Simulation summary

h-BN (P6_3/mmc, #194), substitutional oxygen impurity at the nitrogen site complexed with a substitutional oxygen impurity at the nitrogen site, at the measured lattice, charge 0
functional: r2SCAN
Bader effective charge of an individual B atom at a distance of 3.5 Å from the defect center: 2.23 e
Bader effective charge of an individual B atom at a distance of 3.7 Å from the defect center: 2.22 e
Bader effective charge of an individual N atom at a distance of 3.7 Å from the defect center: -2.21 e
Bader effective charge of an individual B atom at a distance of 4.2 Å from the defect center: 2.22 e